formula; symmetry; case; theory; remark; result
zinc blende ZnSe; -; Auᵢ; r2SCAN; this charge state isn't settled; distance from the Au atom to its nearest neighbour, Se (charge 0) 2.41 Å
MgZnSe₂; #115; Au(Mg), ordered alloy; DD-RSH-CAM; -; "distance from the Au atom to its nearest neighbour, Se (charge +1) 2.52 Å; displacement of the Au atom from the lattice site (charge +1) 0.04 Å"